Calculated properties

| crystal | space group | case | functional | remark | result |
|---|---|---|---|---|---|
| W2FeB2 | P4/mbm | Al-on-B substitution (Al_B), 1 of 12 replaced | DFT (PBEsol) | - | DOS within ~0.4 eV of E_F 0.542 states/eV per atom; spin polarization P close to the Fermi level -29.15 %; net μ_spin per cell 9.668 Bohr magnetons; maximum site-projected spin moment 1.587 Bohr magnetons |
| Cr4Ga | I4/m | - | HISS | doubtful: the average over energy may be far from the value at the Fermi level itself, and can even change the other way | DOS within ~0.4 eV of E_F 0.375 states/eV per atom |
| Ba3Co4Ge4 | I-43m | neutral Co-on-Ge antisite (Co_Ge), cell size N_atoms = 33 | DFT (r2SCAN) | doubtful: the cells may be in different spin or electronic states, so their differences needn't come from the stated change | DOS within ~0.4 eV of E_F 0.618 states/eV per atom |
| Sc4IrZn3 | P4/mmm | neutral vacant Ir site (Va_Ir), cell size N_atoms = 32 | vdW-DF-C09 | - | DOS within ~0.4 eV of E_F 0.688 states/eV per atom |
| Ti2TaSn | P42/mmc | Mn-on-Ti substitution (Mn_Ti), 1 of 16 replaced | hybrid DFT (HSE06) | doubtful: the cells may be in different spin or electronic states, so their differences needn't come from the stated change | DOS within ~0.4 eV of E_F 0.609 states/eV per atom; net μ_spin per cell 13.45 Bohr magnetons |
| Co3Te4 | R-3m | neutral vacant Co site (Va_Co) (next to 6 Te), cell size N_atoms = 28 | r2SCAN+rVV10 | - | DOS within ~0.4 eV of E_F 0.658 states/eV per atom; spin polarization P close to the Fermi level -22.00 %; net μ_spin per cell 9.991 Bohr magnetons; maximum site-projected spin moment 1.474 Bohr magnetons |
| Cu2ZnAlTe4 | I-42m | - | DFT (r2SCAN) | - | DOS within ~0.4 eV of E_F 0.450 states/eV per atom |
| LaZrCo10 | Pmmm | - | DFT (PBEsol) | - | DOS within ~0.4 eV of E_F 1.419 states/eV per atom; spin polarization P close to the Fermi level -61.80 %; maximum site-projected spin moment 1.478 Bohr magnetons |
| Nb6ZrV2Cr3 | Cmmm | - | hybrid DFT (HSE06) | - | DOS within ~0.4 eV of E_F 0.911 states/eV per atom; formation energy referenced to the P4/mmm phases of Nb2VCr and Nb2ZrCr 49.53 meV per atom |
| MgSc3N | P1 | neutral vacant Sc site (Va_Sc) (site 2 of 6), cell size N_atoms = 30 | DFT (PBEsol) | - | DOS within ~0.4 eV of E_F 1.026 states/eV per atom |
| LaMnAl3 | R-3m | Mg substituting for Mn, 1 in 7 | DFT (r2SCAN) | doubtful: the average over energy may be far from the value at the Fermi level itself, and can even change the other way | DOS within ~0.4 eV of E_F 0.305 states/eV per atom |
| Sr3TiCr2O9 | P3m1 | - | DFT (r2SCAN) | - | DOS within ~0.4 eV of E_F 0.404 states/eV per atom; maximum site-projected spin moment 1.906 Bohr magnetons |